Calculated properties

## a-InZnO (In:Zn = 5:1), In atom (bonded to 4 O; to 5 O without the defect; 2.57 Å from the defect) at an O vacancy (charge 0; the missing O was bonded to 4 In; nearest metals In at 2.1 Å, In at 2.2 Å, In at 2.6 Å, In at 2.7 Å and Zn at 3.3 Å)
r2SCAN results
remark: not checked against measurements; a learned potential made the glass; the structure isn't a minimum in HSE06; with the core hole its sign may differ
initial-state In 1s core-level shift (CLS) from the mean In binding energy in the defect-free film: 0.35 eV
initial-state In 1s core-level binding energy shift relative to the same atom in the defect-free structure: 0.13 eV

## amorphous oxide with a metal composition of In:Ga:Zn = 4:2:3, In atom (bonded to 5 O; 2.68 Å from the defect) at an O vacancy (charge +2; the missing O was bonded to 3 In; nearest metals In at 2.3 Å, In at 2.4 Å, In at 2.7 Å, Ga at 3.0 Å and Zn at 3.1 Å)
r2SCAN results
remark: not checked against measurements; a learned potential made the glass; includes a lasting rearrangement of the glass; without the cell's charged background, about 0.2 eV higher per unit of positive charge; with the core hole its sign may differ
initial-state In 1s core-level shift (CLS) from the mean In binding energy in the defect-free film: 0.13 eV
initial-state In 1s core-level binding energy shift relative to the same atom in the defect-free structure: 0.45 eV

## InGaZnO4 (amorphous), In atom (bonded to 5 O; to 6 O without the defect; 2.37 Å from the defect) at an O vacancy (charge +2; the missing O was bonded to 2 In and 2 Zn; nearest metals Zn at 2.2 Å, In at 2.4 Å, In at 2.4 Å, Ga at 3.0 Å and Zn at 3.5 Å)
r2SCAN results
remark: not checked against measurements; a learned potential made the glass; includes a lasting rearrangement of the glass; without the cell's charged background, about 0.2 eV higher per unit of positive charge; with the core hole its sign may differ
initial-state In 1s core-level shift (CLS) from the mean In binding energy in the defect-free film: 0.28 eV
initial-state In 1s core-level binding energy shift relative to the same atom in the defect-free structure: 0.40 eV

## amorphous oxide with a metal composition of In:Ga:Zn = 3:1:1, In atom (bonded to 5 O; 3.51 Å from the defect) at an O vacancy holding one H (charge +1; as H on metal; the missing O was bonded to 1 In and 3 Zn; nearest metals Zn at 2.0 Å, Zn at 2.1 Å, Zn at 2.4 Å, In at 2.5 Å and In at 3.0 Å)
r2SCAN results
remark: not checked against measurements; a learned potential made the glass; without the cell's charged background, about 0.2 eV higher per unit of positive charge; with the core hole its sign may differ
initial-state In 1s core-level shift (CLS) from the mean In binding energy in the defect-free film: 0.08 eV
initial-state In 1s core-level binding energy shift relative to the same atom in the defect-free structure: -0.16 eV

## amorphous oxide with a metal composition of In:Ga:Zn = 10:1:1, In atom (bonded to 5 O; 3.32 Å from the defect) at interstitial H (charge -1; as H on metal; nearest metals In at 1.8 Å, In at 1.8 Å, In at 3.2 Å, In at 3.3 Å and In at 3.5 Å)
r2SCAN results
remark: not checked against measurements; a learned potential made the glass; usually not the lowest form at this charge; includes a lasting rearrangement of the glass; without the cell's charged background, about 0.2 eV higher per unit of positive charge; with the core hole its sign may differ
initial-state In 1s core-level shift (CLS) from the mean In binding energy in the defect-free film: -0.01 eV
initial-state In 1s core-level binding energy shift relative to the same atom in the defect-free structure: -0.15 eV

## a-InZnO (In:Zn = 2:1), In atom (bonded to 5 O; 3.90 Å from the defect) at interstitial H (charge +1; as a hydroxyl; nearest metals Zn at 2.3 Å, In at 2.6 Å, In at 2.7 Å, In at 2.8 Å and In at 2.8 Å)
r2SCAN results
remark: not checked against measurements; a learned potential made the glass; without the cell's charged background, about 0.2 eV higher per unit of positive charge; with the core hole its sign may differ
initial-state In 1s core-level shift (CLS) from the mean In binding energy in the defect-free film: 0.00 eV
initial-state In 1s core-level binding energy shift relative to the same atom in the defect-free structure: 0.13 eV

## amorphous In-Ga-Zn oxide (In:Ga:Zn = 2:3:1), In atom (bonded to 5 O; 2.83 Å from the defect) at an O vacancy holding two H (charge +2; as one H on metal and a hydroxyl; the missing O was bonded to 2 In, 1 Ga and 1 Zn; nearest metals Ga at 1.8 Å, In at 2.2 Å, Zn at 2.5 Å, In at 2.5 Å and In at 3.6 Å)
r2SCAN results
remark: not checked against measurements; a learned potential made the glass; without the cell's charged background, about 0.2 eV higher per unit of positive charge; with the core hole its sign may differ
initial-state In 1s core-level shift (CLS) from the mean In binding energy in the defect-free film: 0.43 eV
initial-state In 1s core-level binding energy shift relative to the same atom in the defect-free structure: 0.47 eV

## In2O3 (amorphous), In atom (bonded to 6 O; 3.92 Å from the defect) at an O vacancy holding one H (charge +1; as H on metal; the missing O was bonded to 4 In; nearest metals In at 1.9 Å, In at 2.2 Å, In at 2.3 Å, In at 2.5 Å and In at 3.7 Å)
r2SCAN results
remark: not checked against measurements; a learned potential made the glass; without the cell's charged background, about 0.2 eV higher per unit of positive charge; with the core hole its sign may differ
initial-state In 1s core-level shift (CLS) from the mean In binding energy in the defect-free film: -0.27 eV
initial-state In 1s core-level binding energy shift relative to the same atom in the defect-free structure: 0.02 eV

## a-InGaO (In:Ga = 3:1), In atom (neighbours O at 2.04, 2.09, 2.13, 2.19 and 2.37 Å; nearest metal In at 3.24 Å; 2.88 Å from the defect) at interstitial H (charge +1; as a hydroxyl; nearest metals In at 2.5 Å, In at 2.7 Å, In at 2.7 Å, In at 2.9 Å and In at 3.2 Å)
r2SCAN results
remark: not checked against measurements; a learned potential made the glass; without the cell's charged background, about 0.2 eV higher per unit of positive charge; with the core hole its sign may differ
initial-state In 1s core-level shift (CLS) from the mean In binding energy in the defect-free film: 0.33 eV
initial-state In 1s core-level binding energy shift relative to the same atom in the defect-free structure: 0.38 eV

## amorphous In-Ga-Zn oxide (In:Ga:Zn = 5:1:6), In atom (bonded to 5 O; 3.72 Å from the defect) at an O vacancy holding two H (charge +2; as one H on metal and a hydroxyl; the missing O was bonded to 1 In and 3 Zn; nearest metals Zn at 1.8 Å, In at 2.0 Å, Zn at 2.4 Å, Zn at 2.4 Å and In at 3.6 Å)
r2SCAN results
remark: not checked against measurements; a learned potential made the glass; includes a lasting rearrangement of the glass; without the cell's charged background, about 0.2 eV higher per unit of positive charge; with the core hole its sign may differ
initial-state In 1s core-level shift (CLS) from the mean In binding energy in the defect-free film: 0.31 eV
initial-state In 1s core-level binding energy shift relative to the same atom in the defect-free structure: -0.03 eV

## a-InZnO (In:Zn = 1:1), In atom (bonded to 5 O; 2.98 Å from the defect) at interstitial H (charge +1; as a hydroxyl; nearest metals Zn at 2.2 Å, Zn at 2.4 Å, Zn at 2.5 Å, In at 2.6 Å and In at 2.7 Å)
r2SCAN results
remark: not checked against measurements; a learned potential made the glass; includes a lasting rearrangement of the glass; without the cell's charged background, about 0.2 eV higher per unit of positive charge; with the core hole its sign may differ
initial-state In 1s core-level shift (CLS) from the mean In binding energy in the defect-free film: 0.18 eV
initial-state In 1s core-level binding energy shift relative to the same atom in the defect-free structure: 0.06 eV

## a-InZnO (In:Zn = 1:2), In atom (bonded to 5 O; to 6 O without the defect; 3.19 Å from the defect) at an O vacancy (charge +2; the missing O was bonded to 3 In and 1 Zn; nearest metals In at 2.3 Å, Zn at 2.5 Å, In at 2.7 Å, In at 3.2 Å and In at 3.3 Å)
r2SCAN results
remark: not checked against measurements; a learned potential made the glass; without the cell's charged background, about 0.2 eV higher per unit of positive charge; with the core hole its sign may differ
initial-state In 1s core-level shift (CLS) from the mean In binding energy in the defect-free film: 0.00 eV
initial-state In 1s core-level binding energy shift relative to the same atom in the defect-free structure: -0.03 eV

## amorphous oxide with a metal composition of In:Ga:Zn = 4:1:1, In atom (with a share of the trapped electrons; neighbours O at 2.09, 2.18, 2.25 and 2.35 Å; nearest metal In at 2.94 Å; 1.82 Å from the defect) at an O vacancy (charge 0; the missing O was bonded to 2 In and 1 Ga; nearest metals In at 1.6 Å, In at 1.8 Å, Ga at 2.8 Å, In at 3.2 Å and In at 3.9 Å)
r2SCAN results
remark: not checked against measurements; a learned potential made the glass; includes a lasting rearrangement of the glass; with the core hole its sign may differ
initial-state In 1s core-level shift (CLS) from the mean In binding energy in the defect-free film: 0.02 eV
initial-state In 1s core-level binding energy shift relative to the same atom in the defect-free structure: 0.18 eV

## amorphous oxide with a metal composition of In:Ga:Zn = 5:1:3, In atom (bonded to 6 O; 3.87 Å from the defect) at an O vacancy holding one H (charge +1; as H on metal; the missing O was bonded to 2 In and 1 Zn; nearest metals In at 2.1 Å, In at 2.1 Å, Zn at 2.2 Å, In at 3.2 Å and Zn at 3.2 Å)
r2SCAN results
remark: not checked against measurements; a learned potential made the glass; without the cell's charged background, about 0.2 eV higher per unit of positive charge; with the core hole its sign may differ
initial-state In 1s core-level shift (CLS) from the mean In binding energy in the defect-free film: -0.22 eV
initial-state In 1s core-level binding energy shift relative to the same atom in the defect-free structure: -0.05 eV

## amorphous oxide with a metal composition of In:Ga:Zn = 2:1:1, In atom (bonded to 5 O; 3.75 Å from the defect) at interstitial H (charge -1; as H on metal; nearest metals Ga at 1.7 Å, Ga at 1.7 Å, Ga at 2.8 Å, Ga at 3.1 Å and Zn at 3.3 Å)
r2SCAN results
remark: not checked against measurements; a learned potential made the glass; usually not the lowest form at this charge; without the cell's charged background, about 0.2 eV higher per unit of positive charge; with the core hole its sign may differ
initial-state In 1s core-level shift (CLS) from the mean In binding energy in the defect-free film: -0.28 eV
initial-state In 1s core-level binding energy shift relative to the same atom in the defect-free structure: 0.01 eV